| Formula | Space group | Theory | Formation energy [eV/atom] |
|---|---|---|---|
| Na₃Ba(O₂)₄ | I4/mmm | r²SCAN | -1.1 |
| Ca₂YMgSe₄ | P2/m | r²SCAN | -2.0 |
| Ni₃Cu₂Si₂ | R3̄m | r²SCAN | -0.3 |
| ScPd₂Ag | P4/mmm | r²SCAN | -0.7 |
| Nb₄Au | Fmmm | r²SCAN | -0.1 |
| Ba₃Sn₅ | Fdd2 | r²SCAN | -0.7 |
| Ca₂ScMn₆Si₆ | I4/mmm | r²SCAN | -0.5 |
| V₄Cr₂C₃As₃ | C2/c | r²SCAN | -0.4 |